{"formula": "Mn2 Pt1 S6", "sg": "C2/m", "case": "evaluated at temperature T = 600 K", "xc": "r2SCAN+rVV10", "Λ_median of heat-carrying phonons [nm]": 52, "median phonon group velocity (heat-carrying modes) [km/s]": 2.7, "median phonon lifetime (heat-carrying modes) [ps]": 18}
{"formula": "ordered Mg0.5Cd0.5Te", "sg": "P3m1", "case": "CB electrons", "xc": "HSE06 with spin–orbit coupling", "maximum power factor per unit relaxation time (PF/τ) at room temperature [×10¹⁰ W/(m K² s)]": 15, "maximum power factor per unit relaxation time (PF/τ) at 600 K [×10¹⁰ W/(m K² s)]": 37, "maximum power factor per unit relaxation time (PF/τ) at 900 K [×10¹⁰ W/(m K² s)]": 62}
{"formula": "ordered Rb0.5Li0.5LaSe2", "sg": "Cmcm", "xc": "r2SCAN+rVV10", "phonon cut-off frequency ν_max [1/cm]": 394, "arithmetic mean of the phonon frequencies [1/cm]": 140, "first-moment Debye temperature [K]": 268, "maximum phonon gap [1/cm]": 104, "zero-point energy (ZPE) [meV/atom]": 26.0, "specific heat at constant volume at 298 K [J/g·K]": 0.277}
{"formula": "O2 Sc2 Te1", "sg": "I4/mmm", "case": "CB electrons", "xc": "r2SCAN with spin–orbit coupling", "remark": "The undoped crystal's own electrons and holes change the coefficient by 10 μV/K or more up to 10¹⁸ per cm³ at 300 K, up to 10²⁰ at 600 K and up to 10²⁰ at 900 K, and the second set's often at heavier doping and lower temperature too. Those values, of which some even have their sign reversed, hang on the gap, and on giving electrons and holes the same relaxation time. r2SCAN usually makes a gap too narrow. HSE06 gives these bands a gap of 0.55 eV", "300 K Seebeck coefficient when doped to 1e+18 carriers per cubic centimeter [μV K⁻¹]": -533, "300 K Seebeck coefficient when doped to 1e+19 carriers per cubic centimeter [μV K⁻¹]": -422, "300 K Seebeck coefficient when doped to 1e+20 carriers per cubic centimeter [μV K⁻¹]": -225, "300 K Seebeck coefficient when doped to 1e+21 carriers per cubic centimeter [μV K⁻¹]": -52}